First-principles data

[r2SCAN+rVV10] Ti3P-type Ta3Si, (101) facet: vacuum work function = 4.38 eV
[r2SCAN+rVV10] Cu2PdTe6 (copper palladium telluride) (space group P-31m), (0001) facet: vacuum work function = 5.04 eV
[r2SCAN] Nb4Ru intermetallic (space group R-3m), (11-20) facet: vacuum work function = 4.43 eV
[r2SCAN] B2 ScAg (space group Pm-3m), (111) surface: vacuum work function = 3.21 eV
[r2SCAN] Co2Sn13 (space group P-1), (20-1) surface, no spin: vacuum work function = 4.25 eV
[r2SCAN] V6ReGa intermetallic (space group Pm-3), (201) facet: vacuum work function = 4.39 eV
[PBEsol] Zr2Ga3 intermetallic (space group Fdd2), (120) facet: vacuum work function = 4.32 eV
[r2SCAN] Mg2Ni3Si (magnesium nickel silicide) (space group R-3m), (0001) facet, no spin: vacuum work function = 3.72 eV